Simulation summary

- Ag₂InF₆ [P4₂/mnm, tetragonal]: DFT (r2SCAN) ω_p 1.03 eV, rms electron group velocity at E_F 1.36 ×10⁵ m/s, ρλ 66.1 ×10⁻¹⁶ Ω m², smallest intraband plasma frequency 0.31 eV, maximum Drude plasma frequency 1.24 eV, product of resistivity and electron mean free path along the most favourable axis 45.6 ×10⁻¹⁶ Ω m²
- MgNiAl [Imma, orthorhombic]: DFT (r2SCAN) ω_p 4.84 eV, rms electron group velocity at E_F 6.54 ×10⁵ m/s, ρλ 14.8 ×10⁻¹⁶ Ω m², smallest intraband plasma frequency 3.76 eV, maximum Drude plasma frequency 6.08 eV, product of resistivity and electron mean free path along the most favourable axis 9.85 ×10⁻¹⁶ Ω m²